Sc6Ni13Pt3Si7 (R3m), He interstitial | DFT (r2SCAN) | binding energy for single-He insertion: -1.33 eV | relaxation volume of one He interstitial: 4.1 Å3 | change in total magnetization of the cell upon insertion of one He atom: 0.00 μB
Cs2Zr9Ru12Al5Sb2 (P-4m2) | DFT (r2SCAN) | density: 6.78 g cm⁻³ | formation energy with respect to competing phases: 38 meV/atom | cohesion energy: 5.75 eV/atom | DOS at EF: 0.23 per eV per atom